{"formula": "orthorhombic C4H10N2O2", "sg": "Pnma", "case": "+1.6% (100) biaxial strain", "xc": "rVV10", "electron effective mass [m_e]": 2.29}
{"formula": "rhombohedral AlCo", "sg": "R-3m", "xc": "WC", "volume [Å³/atom]": 12}
{"formula": "rhombohedral Tl2CaSe2O8", "sg": "R-3m", "xc": "HSE06", "calculated band gap [eV]": 5.5}
{"formula": "C6H9N3S2", "sg": "P21", "case": "-3% biaxial strain in the (001) plane", "xc": "HSE06+D3(BJ)", "remark": "doubtful: the cell isn't fully relaxed", "calculated smallest direct gap [eV]": 2.654, "hole mass (harmonic mean over directions) [m_e]": 2.199, "energy relative to the unstrained cell [meV/atom]": 1.201, "mean in-plane stress, positive in tension [GPa]": -0.631}
{"formula": "Sn3SiC", "sg": "Cm", "xc": "SevenNet-l3i5 (machine-learned potential)", "volume [Å³/atom]": 24}
{"formula": "rhombohedral Cr2Sr3O8", "sg": "R-3m", "case": "+1.5% [0001] uniaxial strain", "xc": "PBEsol", "density of states within about 0.4 eV of the Fermi level [states/eV per atom]": 0.381, "spin polarisation near the Fermi level [%]": 97.77, "energy relative to the unstrained cell [meV/atom]": 1.390, "uniaxial stress, positive in tension [GPa]": 2.247}
{"formula": "monoclinic Sr4Li4As3P", "sg": "Pm", "case": "at p = 1 GPa", "xc": "HSE06", "longest distance from As to its first shell of neighbours [Å]": 3.218, "change in volume [%]": -2.311}
{"formula": "Al4NP2As", "sg": "Pmm2", "xc": "LDA", "volume [Å³/atom]": 17}